Calculated properties

With r²SCAN+rVV10, we obtain for antipolar o-ZrO2 (Pbca) with 6.25% Al cation substitution compensated by 1.56% vacancies on the O sublattice (εxx = εyy = +3% referred to the polar phase's (111) plane, this phase's own lowest-energy orientation, one SQS realization, Zr30Al2O63) (remark: not checked against measurements) a shortest axis of the pseudocubic unit cell of 5.104 Å, an intermediate pseudo-cubic cell parameter of 5.123 Å and a longest pseudocubic lattice parameter of 5.315 Å.
Calculations on the band of the Si-H stretch of SiH3 bonded to Si (one mode per cell) at the reacting site after the step SiH3Cl(g) → SiH3* + Cl* (at two bonded surface atoms (bare Si and bare Si)) on otherwise H-covered Si(110) (1.3 nm² cell) with DFT (PBEsol) (remark: not checked against measurements; the product may have lower forms; rough, from few k-points) yield an IIR per cell (in-plane, x + y) of 160 km/mol.
With B3LYP-D4/C-PCM, we obtain for the second intermediate that forms as H3PO4 cleaves the Si–N bond of an aqueous Si(NH2)2F-NHSiH3 cluster representing silicon nitride (6 further explicit waters, etchant at 1 mol/L, associative path; at this point: adduct) a Si–N(leaving group) distance of 1.711 Å, a Si-O bond length (entering group) of 1.657 Å and an entering group–reaction centre–leaving group bond angle of 119 °.
Calculations on the reaction Si-F + HBr → Si-Br + HF of one molecule with one Si-F bond in fluorine-doped silicate glass (SiOF) with 7 at% F (Si36F8O68 supercell) (at one 1.59 Å bond picked for a low transition state, with the attacked Si bonded to 1 F and 3 O, and the leaving F to 1 Si, at the transition state) with r²SCAN+rVV10 (remark: the glass is a bond-switching model) yield an imaginary frequency ωi of the unstable mode in an otherwise rigid glass of 191 cm-1, a Si(attacked)–F(leaving) distance of 1.88 Å, a Si(attacked)–Br(molecule) distance of 2.62 Å, a distance between the Br of the molecule and the transferred H of 1.78 Å and an interatomic distance between the departing F and the migrating H of 1.08 Å.
With RPBE, we obtain for a Cu_i center in Cu2Al3 (P-3m1) (remark: the same calculation in r2SCAN missed its lab check on diffusion in compounds) a migration barrier in the basal plane of 0.97 eV and a Q⊥c (formation plus migration), stoichiometric crystal at 300 °C of 1.30 eV.
Calculations on a free pair of neutral phosphorus and rubidium atoms (lowest-lying state found, central collision (b = 0), energy in the centre-of-mass frame) with scalar-relativistic PBE0 (remark: not checked against measurements) yield a minimum internuclear distance at a collision energy of 1000 eV of 0.520 Å and a minimum internuclear distance at a collision energy of 3000 eV of 0.3427 Å.
With r²SCAN+rVV10, we obtain for (Sr, Ta)-codoped t-ZrO2 (P42/nmc) with dopants on 3.12% and 6.25% of cation sites, respectively (stress-free, Zr29Ta2SrO64 SQS supercell, one configuration) an effective number of nearest neighbors of Ta of 4.9, an average length of bonds to Ta of 1.960 Å, an effective number of nearest neighbors of Zr of 6.7, an average length of bonds to Zr of 2.154 Å, an effective number of nearest neighbors of Sr of 7.9 and an average length of bonds to Sr of 2.423 Å.
With harmonic transition-state theory on RPBE//rev-vdW-DF2, we obtain for the reaction MoCp(CO)2(NO)* + O* → Mo(CO)2(NO)* + cyclo[CH(O)CHCHCHCH]* on Mo(111) (remark: only an estimate, as no saddle converged) a log10 of the site-normalized forward rate constant in s⁻¹ at unit coverages, 200 °C of -13.3, a log10 of the site-normalized forward rate constant in s⁻¹ at unit coverages, 300 °C of -8.9, a log10 of the site-normalized forward rate constant in s⁻¹ at unit coverages, 400 °C of -5.8 and a log10 of the site-normalized backward rate constant in s⁻¹ at unit coverages, 300 °C of -0.3.
With optB88-vdW//rev-vdW-DF2, we obtain for Ru(dmbd)(CO)3 adsorbed on Ru(0001) precovered with 7.5 H per nm² (1.59 nm² cell, dmbd: 2,3-dimethylbutadiene) (remark: the same calculation in rev-vdW-DF2 missed its lab check on clean surfaces; a ligand is bound by another atom than usual) an adsorption energy ΔE_ads (exothermic negative) of -3.38 eV.
Calculations on Re7B3 (P63mc) (r2SCAN lattice parameters and atomic positions) with r²SCAN + Boltzmann transport with a constant mean free path (remark: this method missed its lab check; the bands' parts of the mean Hall coefficient nearly cancel, so unequal scattering could change even its sign) yield a nH(295 K) from the magnitude of the mean Hall coefficient of 10.3 ×10²² cm⁻³ and a Hall-effect mobility at 295 K per nm of carrier mean free path of 0.382 cm²/(V s).
Calculations on Ga substituting for one Pt atom at a depth of 2.3 Å in Pt(111) with BEEF-vdW on rescaled rev-vdW-DF2 geometries (remark: the same calculation in rev-vdW-DF2 missed its lab check on pure metals) yield a reaction energy of Ga-for-Pt substitution by GaH3 gas, with 3/2 H2(g) and solid Pt as by-products of -3.15 eV and an energy of segregation from the corresponding site 4.6 Å deep to this site (negative if favorable) of -0.10 eV.
Calculations on CH2NH2* → CH2NH* + H* on Si-terminated TiSi(210) (b < c < a) with harmonic transition-state theory on RPBE//rev-vdW-DF2 yield a log₁₀ of the forward rate constant kf (s⁻¹) at 200 °C of 3.8, a log₁₀ of the forward rate constant kf (s⁻¹) at 300 °C of 5.4, a log₁₀ of the forward rate constant kf (s⁻¹) at 400 °C of 6.6 and a log10 of the site-normalized backward rate constant in s⁻¹ at unit coverages, 300 °C of 6.3.
With r²SCAN-D4/SMD//B3LYP-D4, we obtain for the aqueous cleavage of the Si-O bond of Si(OH)3-OGa(OH)2(H2O) (a cluster model of a silicate of Ga) by water (3 further explicit waters, in pure water, an alternative to the lowest path found, associative path) (remark: this method missed its lab check; the metal has fewer neighbors than in many solids, so may react far more easily than its film; the metal may hold too few waters; forms with a further bridge, which can be much lower, were left out) a Gibbs free energy barrier at 25 °C (largest rise from the reactants or any preceding minimum) of 71.8 kJ mol⁻¹.
With transition-state theory on r²SCAN+rVV10, we obtain for the reaction [C4H4N]* + HfCl4 → Cl* + [C4H4N]HfCl3 at a full inhibitor layer of pyrrole (bound by pyrrole + OH* → C4H4N* + H2O; 3.3 per nm²), less one molecule per cell, on a-HfO2 with an OH site density of 6.7 sites/nm² (at a gas pressure of 10 Pa, in a 1.19 nm² simulation cell) (remark: not checked against measurements; in the adsorbed product the ligand only bridges to the surface; one patch of a glass that a learned potential made; the separated products may be too high; with estimated vibrations) an EA (Arrhenius) for volatile product desorption at 250 °C of 0.92 eV, a log10 of the pre-exponential factor for product desorption in s⁻¹ at 250 °C of 18.5 and a log10 k_des (k_des in s⁻¹) for the gaseous product at 250 °C of 9.6.
Calculations on an H atom (neighbours Zn at 1.62 Å (which has 4 O), Zn at 1.69 Å (3 O); nearest O at 2.20 and 2.65 Å) at interstitial H (charge 0; as H on metal; nearest metals Zn at 1.6 Å, Zn at 1.7 Å, Ga at 2.6 Å, Zn at 2.7 Å and Zn at 2.9 Å) in amorphous gallium zinc oxide with an atomic Ga:Zn ratio of 1:2 with LAK on r²SCAN geometries (remark: a learned potential made the glass; the structure isn't a minimum in HSE06; this form is never the stable one in HSE06) yield a l = 0 component of the spin population in the atom's PAW augmentation sphere of 0.071 electrons.
With DFT (r2SCAN), we obtain for the Cu_Ni substitution at the CSL Σ7 (321)[-111] symmetric tilt boundary in NiAl (CsCl structure) (substitutional at a Ni site 3.5 Å from the GB plane, one solute per 0.92 nm²) (remark: not checked against measurements) a segregation energy relative to a substitutional site in bulk NiAl (negative = favorable segregation) of 0.01 eV.
Calculations on a Co_Ge center in diamond-cubic germanium (spin-polarized, total moment 2 μB at charge state -1 and 3 μB at charge state -2) with DFT (r2SCAN) (remark: depends on the cell's size; the carrier changes its orbital on the way; this level is far from its measurements; from an extrapolated curve; such barriers missed their lab check, and real ones can be far lower) yield a classical activation energy for hole capture at charge -2, from the CC diagram of 1.04 eV.
Calculations on gaseous MoOS (name: oxosulfidomolybdenum) with binary-encounter-Bethe (BEB) theory on Hartree-Fock orbitals with an ωB97M-V threshold (remark: not checked against measurements; Hartree-Fock's electronic state may differ from DFT's) yield a Maxwellian electron-impact ionization rate coefficient at Te = 2 eV of 4.4e-16 m³/s, a Maxwellian electron-impact ionization rate coefficient at Te = 3 eV of 3e-15 m³/s, a Maxwellian electron-impact ionization rate coefficient at Te = 5 eV of 1.6e-14 m³/s and a Maxwellian electron-impact ionization rate coefficient at Te = 10 eV of 7.4e-14 m³/s.
With ωB97X-D3(BJ), we obtain for gaseous Zr(NEt2)⁺ (triplet, rearranged, cation of: (diethylamido)zirconium) a Zr–N separation of 1.918 Å.
Calculations on the gas-phase dissociation PH2(NCO) → PH(NCO) + H with ωB97M-V//ωB97X-D3(BJ) (remark: not checked against measurements) yield a bond dissociation energy (BDE) at 0 K of 3.24 eV.
With ωB97M-V/SMD//B3LYP-D4, we obtain for the aqueous-phase reaction of H3PO4, aided by H3O⁺, with the silicon nitride model compound Si(NH2)3-N(SiH3)2 to break the Si–N bond (associative route in 1 M pre-associated etchant with 3 extra explicit solvent waters) (remark: this method missed its lab check) an electronic energy change on forming the reactant complex from the isolated reactants of -97.0 kJ mol⁻¹, an electronic energy of transition state 1 (silicon–oxygen bond formation) referenced to the infinitely separated reactants of -92.2 kJ mol⁻¹, an electronic energy of INT1 (adduct) relative to the isolated reactants of -175.4 kJ mol⁻¹, an electronic energy ΔE of the second TS (transfer of H) measured from the separated reactants of -153.3 kJ mol⁻¹, a ΔEel(separated reactants → adduct IM2) of -162.9 kJ mol⁻¹ and a ΔEel(TS3, Si–O formation) vs. separated reactants of -160.5 kJ mol⁻¹.
With PW6B95-D3(BJ)//ωB97X-D3(BJ), we obtain for the gas-phase reaction Al(CH3)3 + B(OH)(OSiH3)2 → Al(OB(OSiH3)2)(CH3)2 + CH4 (second reactant: a molecular model of boron's hydroxyl; surface modeled: silica) (remark: not checked against measurements) an enthalpic barrier at 298 K from infinitely separated reactants along the singlet reaction path of -13.5 kJ mol⁻¹.
Calculations on the electron-induced heterolytic cleavage OsOF2 → OsOF⁺ + F⁻ in the gas phase with ωB97M-V//ωB97X-D3(BJ) (remark: not checked against measurements; a ground state's spin is unsure; spin-contaminated) yield a 0 K thermochemical threshold energy of 10.99 eV.
With r²SCAN+rVV10//rev-vdW-DF2, we obtain for the reaction Hf(N(CH3)2)3(NH2)* → Hf(N(CH3)2)2(NH2)* + N(CH3)2* on Hf/N-terminated HfN(100) (remark: the same calculation in rev-vdW-DF2 missed its lab check) a reaction barrier measured from the adsorbed reactant of 1.29 eV.
With HSE06-D3(BJ)//r²SCAN+rVV10, we obtain for the etch step (*O)2SiF2 + FNO(g) → (*O)SiF3 + *ONO (FNO breaking the Si-O back bond) on low-quartz SiO2 (0001) surface covered with geminal silanols at 9.7 OH groups per nm² (lateral cell size: 1.44 nm²) (remark: r2SCAN+rVV10 missed its lab check on barriers; a lower path may exist) a forward barrier from the adsorbed state of 1.15 eV, a barrier height relative to the separated reactants of 0.83 eV and a reverse activation barrier of 0.26 eV.
With r²SCAN + a Boltzmann size-effect model, we obtain for Al2NiSc (Cmcm) ((101) surface orientation, [10-1] transport direction, no grain boundaries, purely diffuse surface scattering) (remark: not checked against measurements; its bulk resistivity comes from a calculation that missed its lab check) a thin-film resistivity at 295 K and 5 nm thickness of 46.8 μΩ-cm, a thin-film resistivity at 295 K and 10 nm thickness of 34.6 μΩ-cm and a thin-film resistivity at 295 K and 20 nm thickness of 27.8 μΩ-cm.
Calculations on the vapor-phase conversion of ZnCl2 and SiCl3 into ZnCl and SiCl4 by an abstraction mechanism with ωB97M-V//ωB97X-D3(BJ) yield a 298 K reaction enthalpy of -36.2 kJ mol⁻¹, a ΔG_rxn (100 °C, 1 bar) of -29.5 kJ mol⁻¹, a ΔG_rxn (200 °C, 1 bar) of -28.0 kJ mol⁻¹, a ΔG_rxn (300 °C, 1 bar) of -26.4 kJ mol⁻¹ and a ΔG_rxn (400 °C, 1 bar) of -25.0 kJ mol⁻¹.
Calculations on adsorbed CHCCHCHCHC on Ir(111) with rev-vdW-DF2 yield a net atoms-in-molecules (AIM) charge of the adsorbate of -0.65 e, an adsorption-induced work function shift Δφ for a surface area of 1.03 nm² per adsorbate of -1.07 eV and a wavenumber of the stiffest harmonic adsorbate mode of 3072 cm-1.
Calculations on a free pair of neutral vanadium and zirconium atoms (lowest state found, E(AB) − E(A) − E(B)) with scalar-relativistic CCSD(T) (remark: not checked against measurements) yield an E_int at R = 0.35 Å of 4282.9 eV, an E_int at R = 0.4 Å of 2952.3 eV, an E_int at R = 0.45 Å of 2115.3 eV, an E_int at R = 0.5 Å of 1555.5 eV, an E_int at R = 0.6 Å of 883.8 eV and an E_int at R = 0.7 Å of 521.9 eV.
Calculations on the reaction Si-CH3 + H2O → Si-OH + CH4 of one molecule with one Si-CH3 bond in hydrogenated amorphous silicon carbon nitride (SiCN:H) with 39 at.% H (model composition Si36N22C28H54) (one representative site, d(Si–C) = 1.86 Å, attacked Si bound to 2 N + 2 C, leaving C to 3 H + 1 Si, ∠Si–C–X = 110°, 110°, 113°) with r²SCAN on r²SCAN+rVV10 geometries (remark: the same calculation in r2SCAN+rVV10 missed its lab check on reaction energies; the glass is a bond-switching model) yield an energy change on reaction (starting from the free gas and the empty glass, by-product lost to the gas phase, negative if energetically favoured) of -1.29 eV.
With r²SCAN-D4//ωB97X-D3(BJ), we obtain for gaseous V(OMe)2⁻ (triplet, anion of: dimethoxovanadium) an electronic energy difference E(quintet) − E(triplet) of 0.22 eV.
With r²SCAN+rVV10, we obtain for one Ne atom in amorphous HfSiO4 network (at the bottleneck of one simulation cell, within a ring of 2 Hf, 3 Si and 5 O, centered 2.26 Å from the nearest atom of the unperturbed glass, shortest contact Ne···O 2.47 Å) (remark: a learned potential made the glass; the top is approximate, as no saddle converged) a length of the activated jump of 5.0 Å, a maximum displacement of any glass atom between the initial and final states of the hop of 0.2 Å, a saddle-point energy of that single hop relative to its higher-energy endpoint (lower-precision settings) of 0.31 eV and a diffusion barrier of that individual hop from its more stable site, with coarser settings of 0.53 eV.